First-principles data

| formula | symmetry | system | theory | remark | substitution energy [eV] |
|---|---|---|---|---|---|
| Pt2Ni2Cu2Al9 | No. 164 | substitutional Sn on the Al site (next to 6 Ni), substituted fraction x = 1/27 | SevenNet-0 (machine-learned potential) | - | 0.89 |
| Cs5AuAs2 | No. 166 | substitutional Cd on the Au site, substituted fraction x = 1/4 | optB86b-vdW | doubtful: it includes the strain energy of another functional's geometry | 1.11 |
| Mg3Cd2HgS6 | No. 8 | substitutional Ga on the Cd site (site 2 of 2), substituted fraction x = 1/6 | HSE06 hybrid DFT | doubtful: it includes the strain energy of another functional's geometry | 1.16 |
| Ti3Co5 | No. 65 | substitutional W on the Ti site (10-fold site), substituted fraction x = 1/12 | DFT (PBEsol) | - | 0.97 |